Computed values

HSE06-D3(BJ) run on α-cristobalite SiO₂(101) surface with 4.9 NH₂/nm², band of the wag of NH2 bonded to Hf and Si (mixed with the rock of NH2 bonded to Si; Si-N stretch of NH2 bonded to Si; the lower in wavenumber of 2 such; one mode per cell) at the reacting site after the step N-H* + HfCl4 → N-HfCl3* + HCl, 1.6 nm² cell (remark: such values missed their lab check in r2SCAN+rVV10; one of several forms of this termination; the product may have lower forms) finished: ν̃_harm = 912 1/cm